ordered Al0.25Ga0.75P in P3m1; DFT (PBEsol) (remark: without LO-TO splitting); highest zone-center phonon frequency: 443 cm-1
lead bismuth titanium oxide (PbBi2TiO6) in R3, on the lattice of PbBi2ZrO6; HSE06 hybrid DFT (remark: without LO-TO splitting); highest zone-center phonon frequency: 630 cm-1
magnesium lutetium titanium oxide (MgLu2TiO6) in R-3; DFT (PBEsol) (remark: without LO-TO splitting); highest zone-center phonon frequency: 708 cm-1
intermetallic VAu4 in I4/mmm; r2SCAN meta-GGA (remark: without LO-TO splitting); highest zone-center phonon frequency: 248 cm-1
intermetallic ScZrW4 in F-43m, -1.5% biaxial strain in the (111) plane; PET-OMAD-S (machine-learned potential) (remark: without LO-TO splitting); highest zone-center phonon frequency: 272 cm-1
TaRu3Ga2 in P4/mmm; PET-MAD-S 1.6 (machine-learned potential) (remark: without LO-TO splitting); highest zone-center phonon frequency: 242 cm-1
ordered Cs0.5Rb1.5NiO2 in Amm2; r2SCAN meta-GGA (remark: without LO-TO splitting); highest zone-center phonon frequency: 849 cm-1
TiSiC2 in P3m1, at 9 GPa; r2SCAN meta-GGA (remark: without LO-TO splitting); highest zone-center phonon frequency: 781 cm-1